Within HSE06, CaY2Au3 [P4/mmm] is found to have a density of states within about 0.4 eV of the Fermi energy of 0.507 states/eV per atom.
Cs2NaInBr4 [P2/m] (on the lattice of Cs2NaInI4) was studied in r2SCAN, where its theoretical minimum direct band gap equals 3.589 eV.
Within PBEsol, YZn3Ga4 [P4/mmm] (remark: without LO-TO splitting) is found to have a highest optical phonon frequency at Γ of 270 cm-1.
Na2YScTe4 [P2/m] was studied in PBEsol, where its transverse elastic wave velocity in the polycrystal equals 2.035 km s⁻¹ and its θ_D from elastic constants equals 218.0 K.
MgRhSi [P-62m] (on the lattice of MgRhGa) was studied in PBEsol, where its average nearest-neighbor distance equals 2.564 angstrom and its mean distance between the silicon site and the 12 closest atoms equals 2.826 angstrom.
Li3PSSe3 [Cm] was studied in r2SCAN, where its theoretical minimum direct band gap equals 2.466 eV.
PtMn [Pm-3m] was studied in HSE06 (remark: not the ground state; without LO-TO splitting), where its highest optical phonon frequency at Γ equals 207 cm-1.
Within LDA, ordered GaP0.4Sb0.6 [I-4m2] is found to have an average volume per atom of 24.3 Å³ per atom.
Measurements on TiAl (L10 (γ), P4/mmm) find a formation enthalpy of -75.3 kJ/mol (298 K). TiAl [P4/mmm] was studied in HSE06 (remark: doubtful: it includes the strain energy of another functional's geometry), where its enthalpy of formation equals -0.11 eV atom⁻¹.
Within PBEsol+SOC, Ca2GeTe2F2 [P-4m2] is found to have a m_e* of 1.67 m_0.
Within HSE12s, WAs2 [P63/mmc] is found to have a theoretical band gap of 0.00 eV.
Within PBEsol, ordered ZnSiSb0.5As1.5 [C2] is found to have a v_L (polycrystal) of 5.023 km s⁻¹, a transverse elastic wave velocity in the polycrystal of 2.877 km s⁻¹ and a θ_D from elastic constants of 336.3 K.
Within HSE06, RbLi2SeCl [I4mm] (on the lattice of CsLi2SeCl) is found to have a theoretical minimum direct band gap of 3.802 eV.
ordered Ni2Ge0.5Si0.5 [P4mm] was studied in r2SCAN, where its cell length a equals 3.445 angstrom, its c lattice constant equals 5.902 angstrom, its volumetric mass density equals 7.954 g/cm³ and its average nearest-neighbor distance equals 2.259 angstrom.
Within PET-OMAD-S (machine-learned potential), Sc5Ga3N8 [Immm] (remark: without LO-TO splitting) is found to have a highest optical phonon frequency at Γ of 651 cm-1.
ordered TiSi0.5Ge0.5 [P2/m] was studied in PET-OMAD-S (machine-learned potential), where its bulk modulus equals 126 GPa.
Within HSE06, InAl5Sb6 [C222] is found to have an enthalpy of formation of -0.27 eV atom⁻¹.
Within PBEsol, Sr2MgCrO6 [I4/m] (remark: doubtful) is found to have a lowest zone-center optical phonon frequency (negative if imaginary) of 43.64 cm-1.
Sr2P [I41/amd] was studied in PBEsol (remark: doubtful), where its intrinsic resistivity at 300 K equals 205.7 μΩ cm.
Within HSE06, Sr4N2HI [R-3m] (on the lattice of Ba4N2HI) is found to have a theoretical band gap of 2.40 eV.
Within PET-OMat-S (machine-learned potential), PtSi4C4Sn [P3m1] (+0.5% biaxial strain in the (11-20) plane) is found to have a strain energy of 0.703 meV atom⁻¹ and a half-trace of the in-plane stress tensor (compression negative) of 1.787 GPa.
Within r2SCAN, Rb2CaThO4 [P2/m] (+2.4% biaxial strain in the (010) plane) is found to have a theoretical minimum direct band gap of 3.670 eV.
Al5P2Sb3 [C2] was studied in PET-MAD-S 1.6 (machine-learned potential), where its transverse elastic wave velocity in the polycrystal equals 3.083 km s⁻¹ and its θ_D from elastic constants equals 346.5 K.
Within r2SCAN, ordered Zn0.75Cd0.25O [P-43m] is found to have a directional harmonic mean hole mass ⟨1/m_h*⟩⁻¹ of 0.394 m_0 and a mixing energy relative to ZnO and CdO in the F-43m structure of 24.41 meV atom⁻¹.